Calculated properties

| Crystal | System | Theory | Remark | Segregation energy from a substitutional site in bulk Cu (negative if bound) [eV] |
|---|---|---|---|---|
| P at the Σ27 (115)[1-10] symmetric tilt grain boundary in fcc Cu | substituting for Cu 2.0 Å from the boundary plane, one solute atom per 1.00 nm² | DFT (r2SCAN) | this method missed its lab check | -0.19 |